Computed values

formula & symmetry & system & method & remark & result \\
\hline
monoclinic hafnium(IV) oxide & P2$_1$/c & oxygen–tin defect pair (O$_{\mathrm{i}}$–Sn$_{\mathrm{Hf}}$), charge -1, spin 1/2, about C1 symmetry, nucleus: Hf with 7 O at 2.04 to 2.25 Å, 3.19 Å from the atom with the most spin & DFT-HSE06 & this charge is never the stable one & net spin on the atom (in its Voronoi cell) -0.006 electrons; net d spin on the atom (in its PAW sphere) -0.006 electrons \\
the reaction Al(CH3CH(CH2)CH3)Cl* → AlCl* + CH3CH(CH2)CH3* on Al/Cu-terminated η2-CuAl(001) (axes b < c < a) & - & - & harmonic transition-state theory on rev-vdW-DF2 & this method missed its lab check on barriers; the saddle has no imaginary mode on a rigid slab & log10 of the forward rate constant in s⁻¹ (200 °C) 6.3; log10 of the forward rate constant in s⁻¹ (300 °C) 7.4; log10 of the forward rate constant in s⁻¹ (400 °C) 8.2; log10 of the backward rate constant in s⁻¹ (300 °C, per site at unit coverages) 7.3 \\
2H-aluminium nitride & - & hafnium–germanium defect pair (Hf$_{\mathrm{Al}}$–Ge$_{\mathrm{Al}}$), charge -2, atom: Hf with 4 N at 2.01 to 2.29 Å and 1 Ge at 2.47 Å, part of the defect & r2SCAN ΔSCF & such values missed their lab check, which had only other elements; the frozen core may make Hf's shifts 10 to 20% too large & core-level Hf 4f binding-energy shift (relative to Hf on Al's site at charge +1) -3.53 eV; initial-state part of the Hf 4f shift (relative to Hf on Al's site at charge +1) -2.88 eV; final-state (screening) part of the Hf 4f shift (relative to Hf on Al's site at charge +1) -0.65 eV \\
isolated Si adatom on Rh(111) & - & - & DFT-PBEsol & - & distance to the nearest Rh atom (at the easiest hop's saddle) 2.24 Å; height above the clean surface's outermost atom (at the easiest hop's saddle) 1.75 Å; Bader charge (at the easiest hop's saddle) 0.82 e; magnitude of its Hirshfeld spin moment (at the easiest hop's saddle) 0.00 μB \\
transition state of the gas-phase protolysis Hf(N(CH3)2)3Cp + CH3OH → Hf(N(CH3)2)2(CH3O)Cp + HN(CH3)2 & - & singlet reaction channel & ωB97X-D3(BJ) & - & Hf-N distance (breaking bond) 2.25 Å; Hf-N Mayer bond order (breaking bond) 0.63; H-O distance (breaking bond) 1.07 Å; H-O Mayer bond order (breaking bond) 0.67; Hf-O distance (forming bond) 2.37 Å; Hf-O Mayer bond order (forming bond) 0.43 \\
amorphous In-Zn oxide (In:Zn = 1:2) & - & In atom (bonded to 4 O; to 5 O without the defect; 2.33 Å from the defect) at an O vacancy (charge +2; the missing O was bonded to 2 In and 2 Zn; nearest metals In at 2.2 Å, Zn at 2.2 Å, In at 2.3 Å, Zn at 2.8 Å and Zn at 3.4 Å) & DFT-r2SCAN & such values missed their lab check, which had only other elements; a learned potential made the glass & quadrupole coupling C_Q of ¹¹⁵In -260 MHz; field-gradient asymmetry η 0.71 \\
reaction tmm* → CH2CCH2* + CH2* on Al-terminated NiAl(100) & - & tmm: trimethylenemethane & rev-vdW-DF2 & not checked against measurements & reaction energy (each species adsorbed separately) 0.24 eV \\
product complex of the gas-phase protolysis TaH3Cp2 + PH3 → TaH3(PH2)Cp + CpH & - & singlet state & ωB97X-D3(BJ) & - & entropy at 298 K and 1 bar relative to the separated reactants -125.7 J/(mol K); total Hirshfeld charge on the first reactant's atoms 0.07 e \\
wurtzite Al$_{0.86}$Sc$_{0.14}$N(0001) sandwiched between short-circuited N-terminated MoN(0001) electrodes & - & 8-cation-layer monodomain film, minority cations ordered in zigzag chains, sharp interfaces, NiAs-structure MoN electrodes strained to the film lattice & PBEsol on r2SCAN+rVV10 geometries & not checked against measurements; an electrode reconstructed; sensitive to spin & out-of-plane electric field in the film (negative if it opposes the polarization) 3.9 MV/cm \\
Si$_2$H$_6$ on hydroxylated w-ZnO(0001) with 5.6 bridge-bonded OH per nm² & - & coverage 0.92 per nm², reacted: split into 2 × SiH3 (on O), 1 Si-Si bond opened & RPBE-D3//r2SCAN+rVV10 & not checked against measurements; electrons probably enter the slab's conduction band, so it's sensitive to the cell and method; the slab has an unscreened polarization field; other products may be lower & reactive adsorption energy from the gas (negative if exothermic) -1.80 eV \\
gas-phase dissociation ZrH(iPr)3 → ZrH(iPr)2 + iPr & - & - & r2SCAN-D4//ωB97X-D3(BJ) & not checked against measurements & bond dissociation energy at 0 K 2.52 eV \\
bare bixbyite Y2O3(111) & - & ligand transfer O* + BF3 → O-BF2* + F*, which hands F to a top Y atom (originally bonded to 5 O), 1.94 nm² cell & rev-vdW-DF2//r2SCAN+rVV10 & not checked against measurements; the ligand ends on another atom & reaction energy (from the separated reactants to the product) -2.69 eV \\
amorphous Ga$_2$O$_3$ (a-Ga$_2$O$_3$) & - & O atom (neighbours Ga at 1.86 Å (which has 4 O), Ga at 1.88 Å (3 O), Ga at 1.95 Å (5 O); 2.89 Å from the defect) at an O vacancy holding one H (charge 0; as H on metal; the missing O was bonded to 3 Ga; nearest metals Ga at 1.7 Å, Ga at 2.5 Å, Ga at 2.7 Å, Ga at 3.2 Å and Ga at 3.7 Å) & DFT-r2SCAN & not checked against measurements; a learned potential made the glass; this form is never the stable one in HSE06 & isotropic ¹⁷O hyperfine coupling -79.6 MHz; principal ¹⁷O hyperfine value (smallest in size) -69.6 MHz; principal ¹⁷O hyperfine value (middle in size) -70.0 MHz; principal ¹⁷O hyperfine value (largest in size) -99.3 MHz \\
amorphous In-Ga oxide (In:Ga = 1:2) & - & O atom (bonded to 2 In and 2 Ga; 3.93 Å from the defect) at interstitial H (charge +1; as a hydroxyl; nearest metals Ga at 2.5 Å, Ga at 2.6 Å, Ga at 2.8 Å, Ga at 2.9 Å and In at 3.1 Å) & LAK on r2SCAN geometries & such values missed their lab check; a learned potential made the glass; includes a lasting rearrangement of the glass & quadrupole coupling C_Q of ¹⁷O -1.87 MHz \\
Q³ α-cristobalite SiO$_2$(101) surface (4.9 SiOH nm⁻²) & - & band of the Si-O stretch of OH bonded to Si (mixed with the bend of OH bonded to Si; motion of the slab's own bonds; the lower in wavenumber of 2 such; one mode per cell) at the reacting site before the step Zr-O-H* + Hf(NMe2)4 → Zr-O-Hf(NMe2)3* + HNMe2 (earlier: ZrCl4 binds at O-H and loses Cl as HCl, then H2O replaces the grafted group's Cl with OH, releasing HCl (three times)), 1.6 nm² supercell & rev-vdW-DF2 & such values missed their lab check in r2SCAN+rVV10 & harmonic wavenumber 909 cm-1 \\
tetragonal germanium(IV) oxide & - & nitrogen–arsenic defect pair (N$_{\mathrm{O}}$–As$_{\mathrm{Ge}}$), charge +1, spin 1/2, about Cs symmetry, nucleus: O with 3 Ge at 1.87 to 1.92 Å, 2.68 Å from the atom with the most spin, mean of 2 alike & DD-PBE0 on HSE06 geometries & - & isotropic ¹⁷O hyperfine coupling a -1.56 MHz; axial ¹⁷O hyperfine coupling b (A∥ = a + 2b) -2.50 MHz; quadrupole coupling eQVzz/h of ¹⁷O 7.76 MHz; net spin on the atom (in its Voronoi cell) 0.011 electrons \\
alpha-aluminum(III) oxide & - & germanium–germanium defect pair (Ge$_{\mathrm{Al}}$–Ge$_{\mathrm{Al}}$), charge -1, spin 1/2, about C1 symmetry, nucleus: Al with 6 O at 1.82 to 1.99 Å, 2.85 Å from the atom with the most spin & PBEsol on HSE06 geometries & this charge is never the stable one; the isotropic part lacks core polarization & isotropic ²⁷Al hyperfine coupling a -4.61 MHz; axial ²⁷Al hyperfine coupling b (A∥ = a + 2b) 0.46 MHz \\
CoSi (cobalt monosilicide) & P2$_1$3 & freestanding 0.62-nm-thick (110)-oriented thin film, 12-layer slab, both surfaces Si-terminated, cut 0.58 Å above the underlying Co/Si layer, 3.7 F atoms/nm² ordered on the upper surface only, T = 300 K, transport along [001], atomic-sphere projection & DFT-r2SCAN & magnetic here, unlike the bulk, perhaps spuriously; functionals differ widely on its moments; very sensitive to the Fermi level & share of the ballistic conductance (layer 6 from the top, Si) 1.3 %; share of the ballistic conductance (layer 7 from the top, Si) 1.2 %; share of the ballistic conductance (layer 8 from the top, Co/Si) 9.5 %; share of the ballistic conductance (layer 9 from the top, Co) 7.8 %; share of the ballistic conductance (layer 10 from the top, Co) 6.8 %; share of the ballistic conductance (layer 11 from the top, Co/Si) 12.3 % \\
gas-phase oxidative addition of HBr to Rh(acac) to give RhH(acac)Br & - & acac: acetylacetonate & ωB97X-D3(BJ) & a ground state's spin is unsure & Hirshfeld charge on the Rh in the first reactant 0.36 e \\
Si-Ge bond breaking by F⁻(aq) in SiGe modeled as a Si(GeH$_3$)(OH)F-GeH$_3$ cluster & - & associative pathway, 3 additional explicit waters, etchant concentration 1 mol/L & ωB97M-V/SMD//B3LYP-D4 & this method missed its lab check; in ωB97M-V/SMD it lies below a neighboring minimum, so is no barrier from that side & Gibbs energy of the first transition state relative to the separated reactants (Si-F forms, 25 °C) 16.2 kJ/mol \\
TiN (titanium(III) nitride) & Fm-3m & under uniaxial tension along [221], all other stress components relaxed & DFT-r2SCAN & past the first instability in r2SCAN & stiffness of the softest long-wavelength acoustic wave (at 12.5% tensile strain) 75.2 GPa \\
a-InZnO (In:Zn = 2:1) & - & O atom (bonded to 3 In at 2.13 to 2.17 Å), defect-free quenched configuration #5 & DFT-r2SCAN & such values missed their lab check; a learned potential made the glass & quadrupole coupling C_Q of ¹⁷O 4.51 MHz; field-gradient asymmetry η 0.43 \\
amorphous indium gallium zinc oxide with an atomic ratio of In:Ga:Zn = 1:1:2 & - & In atom (bonded to 6 O; 2.82 Å from the defect) at interstitial H (charge -1; as a hydroxyl; nearest metals Ga at 2.3 Å, Ga at 2.4 Å, In at 2.8 Å, In at 2.8 Å and Zn at 2.9 Å) & DFT-r2SCAN & such values missed their lab check, which had only other elements; a learned potential made the glass; it may ionize in a larger cell; metals trap two of the electrons, and in HSE06 such forms are almost never as stable as charge +1; includes a lasting rearrangement of the glass & quadrupole coupling C_Q of ¹¹⁵In -84 MHz; field-gradient asymmetry η 0.51 \\
a-GaZnO (Ga:Zn = 1:5) & - & Zn atom (bonded to 4 O; 2.94 Å from the defect) at interstitial H (charge -1; as a hydroxyl; nearest metals Zn at 2.4 Å, Ga at 2.4 Å, Zn at 2.5 Å, Zn at 2.7 Å and Zn at 2.7 Å) & DFT-r2SCAN & not checked against measurements; a learned potential made the glass; metals trap two of the electrons, and in HSE06 such forms are almost never as stable as charge +1; includes a lasting rearrangement of the glass; without the cell's charged background, about 0.2 eV higher per unit of positive charge; with the core hole its sign may differ & initial-state Zn 1s binding-energy shift (relative to its element's mean in the defect-free film) 0.36 eV; initial-state Zn 1s binding-energy shift (relative to the same atom without the defect) 0.08 eV \\
a-InGaO (In:Ga = 2:1) & - & O atom (bonded to 1 In and 2 Ga; to 2 In and 2 Ga without the defect; 2.64 Å from the defect) at an O vacancy holding two H (charge +2; as one H on metal and a hydroxyl; the missing O was bonded to 1 In and 2 Ga; nearest metals Ga at 1.8 Å, Ga at 2.0 Å, In at 2.6 Å, In at 3.3 Å and In at 3.3 Å) & HSE06 on r2SCAN geometries & such values missed their lab check; a learned potential made the glass; includes a lasting rearrangement of the glass & quadrupole coupling C_Q of ¹⁷O 4.28 MHz \\
GaF$_3$(01-12) carrying one additional GaF$_3$ formula unit & - & reaction Ga* + 3 F* + 3 HBr(g) → GaBr3(g) + 3 HF(g) at the added Ga atom (originally bonded to 6 F), surface unit cell of 2.01 nm² & HSE06-D3(BJ)//r2SCAN+rVV10 & r2SCAN+rVV10 missed its lab check on which materials etch & overall reaction energy per atom removed 0.67 eV \\
aqueous oxidation of the Si-Si bond of SiF3-SiF3 (a cluster model of silicon) by peracetic acid & - & multistep oxidation in 1 M etchant with 3 extra explicit solvent waters & ωB97M-V/C-PCM//B3LYP-D4 & this method missed its lab check; in ωB97M-V/SMD it lies below a neighboring minimum, so is no barrier from that side & Gibbs energy of the third transition state relative to the separated reactants (H transfer, 25 °C) 4.9 kJ/mol \\
Si$_{0.5}$Ge$_{0.5}$(100) with every Si–Ge dimer saturated by OH (on Si) and H (on Ge), adjacent dimers in a row oppositely oriented & - & S atom (in F4S, which has no bond to the surface; bonded to 4 F) of reacted SF6 (split into F4S (with no bond to the surface) and 2 × F (on Si)), 0.82 nm⁻² coverage & r2SCAN on r2SCAN+rVV10 geometries & one random arrangement of the alloy; other products may be lower & Bader charge of S (ground state) 2.60 e \\
free-standing TiO$_2$(110) thin film (rutile, P42/mnm, 6 cation layers) & - & 2×1 cell, bare, 1 Ca_Ti + 1 V_O per 38 Å² cell, dopants in the second cation layer & PBEsol on r2SCAN+rVV10 geometries & not checked against measurements; includes a move of the O vacancy to the surface & solution energy (taking up rock-salt CaO and giving off rutile TiO2) 1.270 eV per Ca; change on doping in the vacuum-level step (face near the dopants minus far face) -0.24 eV \\
Ru(0001), with a quarter layer of O in hcp hollows (2×2) & - & Mo atom (bonded to 3 C, and to O and 3 Ru of the surface) of intact adsorbed Mo(C6H6)2, coverage 0.99 per nm² & PBEsol ΔSCF on r2SCAN+rVV10 geometries & not checked against measurements; partly dissociated, with a bond stretched by over 18%; at best metastable, as a reacted form is lower; a bond of the surface opens; less sure for a transition metal in a compound & core-level Mo 3d5/2 binding-energy shift (relative to Mo bonded to 12 C in gaseous Mo(C6H6)2, after adding the adsorbate-free surface's work function) 0.78 eV \\
the third transition state in the aqueous cleavage of the Si-N bond of Si(NH2)(OH)2-NHSiH3 (a cluster model of silicon nitride) by water (helped by NH3) & - & 3 further explicit waters, etchant at 1 mol/L, associative path; at this point: H transfer & ωB97M-V/SMD//B3LYP-D4 & - & Si-N Wiberg bond order (bond to the leaving group) 0.52; intrinsic atomic orbital charge on the central Si 1.82 e; intrinsic atomic orbital charge on the leaving N -1.04 e \\
reaction Ni(CH2CHCH2)(Cp)* → Ni(CH2CCH2)(Cp)* + H* on Si-terminated NiSi2(111) precovered with 2.6 N(CH3)2 per nm² & - & 1.15 nm² surface supercell & r2SCAN+rVV10//rev-vdW-DF2 & the same calculation in rev-vdW-DF2 missed its lab check on clean surfaces' barriers & activation barrier from the adsorbed reactant 1.88 eV; energy of the transition state relative to the gas-phase reactant 0.43 eV \\